Computed values

DFT-PBEsol gives TiNb₂Mo (No. 216) a lowest zone-center optical phonon frequency (negative if imaginary) of 150.7 cm^-1.

DFT-PBEsol gives CaAu₂Al (No. 166) a lowest zone-center optical phonon frequency (negative if imaginary) of 83.17 cm^-1.